DFT results

A neutral antimony antisite on the arsenic site (site 3 of 3) in Ga₃As₂Sb (P4̄m2) (24-atom cell, from the pure elements) was studied in PET-MAD-S 1.6 (machine-learned potential), where its formation energy equals 0.53 eV.
Chlorine at the boron position in WB (C2/c) (1 in 14) was studied in DFT-r2SCAN, where its density of states within about 0.4 eV of the Fermi level equals 0.353 states/eV per atom.